[RPBE on rescaled r2SCAN geometries] TaN (Fm-3m), free-standing 0.88 nm thick (100) film, 4 atomic layers, 300 K, current along [001] (remark: not checked against measurements): ballistic conductance per unit width G/W = 14.4 G₀/nm, Sharvin conductance per unit area = 1.26 ×10¹⁵ S/m², (G_bal/A)/(G_bal/A)_bulk = 0.866, fraction of bulk conductivity at the same constant scattering time = 0.807
[r2SCAN meta-GGA] trimolybdenum silicide (Mo3Si) (Pm-3n), free-standing (100) nanofilm (thickness 1.41 nm), 11 atomic layers, both faces Mo/Si-terminated, 300 K, current along the less conductive in-plane <100> axis (remark: not checked against measurements): ballistic electrical conductance per unit width with a rigid -0.2 eV shift of the Fermi level = 11.3 G₀/nm, ballistic electrical conductance per unit width with a rigid -0.1 eV shift of the Fermi level = 12.9 G₀/nm, ballistic electrical conductance per unit width with a rigid +0.1 eV shift of the Fermi level = 13.1 G₀/nm, ballistic electrical conductance per unit width with a rigid +0.2 eV shift of the Fermi level = 13.1 G₀/nm
[RPBE on rescaled r2SCAN geometries] Re (P63/mmc), free-standing 2.95 nm thick (10-11) film, 28 atomic layers, both faces Re-terminated and cut 0.35 Å above the next layer, 300 K, current along [11-2-3] (remark: not checked against measurements): ballistic conductance per unit width G/W = 25.8 G₀/nm, Sharvin conductance per unit area = 0.673 ×10¹⁵ S/m², (G_bal/A)/(G_bal/A)_bulk = 0.488, fraction of bulk conductivity at the same constant scattering time = 0.264
[PBEsol on rescaled r2SCAN geometries] nickel monosilicide (NiSi) (Pnma), free-standing (010) nanofilm (thickness 3 nm), 18 atomic layers, with 3.5 N atoms/nm² adsorbed in an ordered layer on the top face, 300 K, current along [100] (remark: not checked against measurements): ballistic electrical conductance per unit width with a rigid -0.2 eV shift of the Fermi level = 18.8 G₀/nm, ballistic electrical conductance per unit width with a rigid -0.1 eV shift of the Fermi level = 19.0 G₀/nm, ballistic electrical conductance per unit width with a rigid +0.1 eV shift of the Fermi level = 21.5 G₀/nm, ballistic electrical conductance per unit width with a rigid +0.2 eV shift of the Fermi level = 22.5 G₀/nm
[RPBE on rescaled r2SCAN geometries] Al3 Hf1 (I4/mmm), free-standing (112) nanofilm (thickness 0.7 nm), D022 structure, 3 atomic layers, 300 K, current along [11-1] (remark: not checked against measurements): ballistic conductance per unit width G/W = 3.96 G₀/nm, Sharvin conductance per unit area = 0.429 ×10¹⁵ S/m², (G_bal/A)/(G_bal/A)_bulk = 0.906, fraction of bulk conductivity at the same constant scattering time = 0.503
[RPBE on rescaled r2SCAN geometries] Al1 Os1 (Pm-3m), free-standing (110) nanofilm (thickness 1.48 nm), 7 atomic layers, 300 K, current along [001] (remark: not checked against measurements): ballistic conductance per unit width G/W = 22.1 G₀/nm, Sharvin conductance per unit area = 1.14 ×10¹⁵ S/m², (G_bal/A)/(G_bal/A)_bulk = 0.928, fraction of bulk conductivity at the same constant scattering time = 0.701
[PBEsol + non-self-consistent spin-orbit coupling on rescaled r2SCAN geometries] TaC (Fm-3m), free-standing 0.64 nm thick (111) film, 5 atomic layers, both faces Ta-terminated, 300 K, current along [10-1] (remark: not checked against measurements): ballistic electrical conductance per unit width with a rigid -0.2 eV shift of the Fermi level = 9.03 G₀/nm, ballistic electrical conductance per unit width with a rigid -0.1 eV shift of the Fermi level = 9.42 G₀/nm, ballistic electrical conductance per unit width with a rigid +0.1 eV shift of the Fermi level = 6.07 G₀/nm, ballistic electrical conductance per unit width with a rigid +0.2 eV shift of the Fermi level = 5.75 G₀/nm
[RPBE on rescaled r2SCAN geometries] NbP (I41md), free-standing 1.84 nm thick (100) film, 11 atomic layers, 300 K, current along [001] (remark: not checked against measurements; functionals differ widely on its moments; very sensitive to the Fermi level; another spin state competes): ballistic conductance per unit width G/W = 1.49 G₀/nm, Sharvin conductance per unit area = 0.0626 ×10¹⁵ S/m², (G_bal/A)/(G_bal/A)_bulk = 2.38, fraction of bulk conductivity at the same constant scattering time = 1.09
[r2SCAN meta-GGA] molybdenum (Mo) (Im-3m), free-standing (110) nanofilm (thickness 4.91 nm), 22 atomic layers, 300 K, current along [001] (remark: not checked against measurements): ballistic conductance per unit width G/W = 77.8 G₀/nm, Sharvin conductance per unit area = 1.23 ×10¹⁵ S/m², (G_bal/A)/(G_bal/A)_bulk = 0.997, fraction of bulk conductivity at the same constant scattering time = 0.922
[PBEsol + non-self-consistent spin-orbit coupling] platinum (Pt) (Fm-3m), free-standing (111) nanofilm (thickness 1.13 nm), 5 atomic layers, with 7.5 N atoms/nm² adsorbed in an ordered layer on the top face, 300 K, current along [1-21] (remark: not checked against measurements): ballistic electrical conductance per unit width with a rigid -0.2 eV shift of the Fermi level = 17.1 G₀/nm, ballistic electrical conductance per unit width with a rigid -0.1 eV shift of the Fermi level = 17.2 G₀/nm, ballistic electrical conductance per unit width with a rigid +0.1 eV shift of the Fermi level = 14.7 G₀/nm, ballistic electrical conductance per unit width with a rigid +0.2 eV shift of the Fermi level = 13.4 G₀/nm
[PBEsol on rescaled r2SCAN geometries] iridium monosilicide (IrSi) (Pnma), free-standing (001) nanofilm (thickness 1.26 nm), 16 atomic layers, both faces Si-terminated and cut 0.89 Å above the next Ir layer, 300 K, current along [100] (remark: not checked against measurements): ballistic conductance per unit width G/W = 3.00 G₀/nm, Sharvin conductance per unit area = 0.186 ×10¹⁵ S/m², (G_bal/A)/(G_bal/A)_bulk = 0.929, fraction of bulk conductivity at the same constant scattering time = 0.662
[RPBE on rescaled r2SCAN geometries] titanium (Ti) (P63/mmc), free-standing (0001) nanofilm (thickness 0.46 nm), 2 atomic layers, 300 K, current along [11-20] (remark: not checked against measurements): ballistic conductance per unit width G/W = 3.04 G₀/nm, Sharvin conductance per unit area = 0.503 ×10¹⁵ S/m², (G_bal/A)/(G_bal/A)_bulk = 0.811, fraction of bulk conductivity at the same constant scattering time = 0.654, percentage of ballistic conductance from the spin channel that dominates transport = 50 %
[r2SCAN meta-GGA] titanium disilicide (TiSi2) (Fddd), free-standing (001) nanofilm (thickness 2.98 nm), with a the shortest axis and c the longest, 14 atomic layers, with 5.1 F atoms/nm² adsorbed in an ordered layer on the top face, 300 K, current along [100] (remark: not checked against measurements): ballistic conductance per unit width G/W = 20.4 G₀/nm, Sharvin conductance per unit area = 0.530 ×10¹⁵ S/m², (G_bal/A)/(G_bal/A)_bulk = 0.792, fraction of bulk conductivity at the same constant scattering time = 0.634, ballistic conductance normalized to the clean-film value in the same crystallographic direction = 0.973
[r2SCAN meta-GGA] dinickel silicide (Ni2Si) (Pnma), free-standing (010) nanofilm (thickness 0.92 nm), 5 atomic layers, 300 K, current along [001] (remark: not checked against measurements): ballistic electrical conductance per unit width with a rigid -0.2 eV shift of the Fermi level = 4.75 G₀/nm, ballistic electrical conductance per unit width with a rigid -0.1 eV shift of the Fermi level = 4.94 G₀/nm, ballistic electrical conductance per unit width with a rigid +0.1 eV shift of the Fermi level = 9.31 G₀/nm, ballistic electrical conductance per unit width with a rigid +0.2 eV shift of the Fermi level = 9.46 G₀/nm
[RPBE on rescaled r2SCAN geometries] ruthenium (Ru) (P63/mmc), free-standing (11-20) nanofilm (thickness 0.68 nm), 5 atomic layers, with 5 F atoms/nm² adsorbed in an ordered layer on the top face, 300 K, current along [0001] (remark: not checked against measurements; functionals differ widely on its moments): ballistic electrical conductance per unit width with a rigid -0.2 eV shift of the Fermi level = 8.66 G₀/nm, ballistic electrical conductance per unit width with a rigid -0.1 eV shift of the Fermi level = 8.23 G₀/nm, ballistic electrical conductance per unit width with a rigid +0.1 eV shift of the Fermi level = 7.92 G₀/nm, ballistic electrical conductance per unit width with a rigid +0.2 eV shift of the Fermi level = 8.35 G₀/nm
[PBEsol + non-self-consistent spin-orbit coupling on rescaled r2SCAN geometries] TaAs (I41md), free-standing 0.59 nm thick (001) film, 4 atomic layers, unlike faces with the top one Ta-terminated, with 8.4 N atoms/nm² adsorbed in an ordered layer on the top face, 300 K, current along the less conductive in-plane <100> axis (remark: not checked against measurements): ballistic electrical conductance per unit width with a rigid -0.2 eV shift of the Fermi level = 4.43 G₀/nm, ballistic electrical conductance per unit width with a rigid -0.1 eV shift of the Fermi level = 4.78 G₀/nm, ballistic electrical conductance per unit width with a rigid +0.1 eV shift of the Fermi level = 3.51 G₀/nm, ballistic electrical conductance per unit width with a rigid +0.2 eV shift of the Fermi level = 2.69 G₀/nm
[PBEsol on rescaled r2SCAN geometries] titanium trialuminide (Al3Ti) (I4/mmm), free-standing (101) nanofilm (thickness 1.83 nm), D022 structure, 21 atomic layers, both faces Al-terminated and cut 0.87 Å above the next Al layer, 300 K, current along [010] (remark: not checked against measurements): ballistic electrical conductance per unit width with a rigid -0.2 eV shift of the Fermi level = 11.7 G₀/nm, ballistic electrical conductance per unit width with a rigid -0.1 eV shift of the Fermi level = 11.0 G₀/nm, ballistic electrical conductance per unit width with a rigid +0.1 eV shift of the Fermi level = 8.92 G₀/nm, ballistic electrical conductance per unit width with a rigid +0.2 eV shift of the Fermi level = 7.82 G₀/nm
[RPBE on rescaled r2SCAN geometries] cobalt monosilicide (CoSi) (P213), free-standing (110) nanofilm (thickness 1.86 nm), 36 atomic layers, both faces Si-terminated and cut 0.58 Å above the next Co/Si layer, 300 K, current along [001] (remark: not checked against measurements; functionals differ widely on its moments): ballistic conductance per unit width G/W = 4.69 G₀/nm, Sharvin conductance per unit area = 0.192 ×10¹⁵ S/m², (G_bal/A)/(G_bal/A)_bulk = 2.55, fraction of bulk conductivity at the same constant scattering time = 2.16, majority-spin fraction of the ballistic conductance = 59 %
[PBEsol on rescaled r2SCAN geometries] tantalum phosphide (TaP) (I41md), free-standing (001) nanofilm (thickness 0.57 nm), 4 atomic layers, unlike faces with the top one Ta-terminated, with 9 O atoms/nm² adsorbed in an ordered layer on the top face, 300 K, current along the more conductive in-plane <100> axis (remark: not checked against measurements): ballistic electrical conductance per unit width with a rigid -0.2 eV shift of the Fermi level = 3.32 G₀/nm, ballistic electrical conductance per unit width with a rigid -0.1 eV shift of the Fermi level = 4.14 G₀/nm, ballistic electrical conductance per unit width with a rigid +0.1 eV shift of the Fermi level = 4.31 G₀/nm, ballistic electrical conductance per unit width with a rigid +0.2 eV shift of the Fermi level = 4.33 G₀/nm